DFT results

Fe substituting for Co in CoNiCu2 (I-4m2) (12.5% Fe) was studied in DFT (PBEsol), where its electronic DOS in a window of about ±0.4 eV centered on the Fermi energy equals 1.066 states/eV per atom, its electron spin polarization in an energy window around EF equals -66.61 %, its total spin magnetic moment of the cell equals 17.86 μB and its largest single-site spin moment (m_max) equals 2.753 μB.

Within SCAN, the (001) surface of ZnAs (Pbca) (11.5 Å film) (remark: doubtful: it includes the strain energy of another functional's geometry) is found to have an E_surf of 0.50 J m⁻².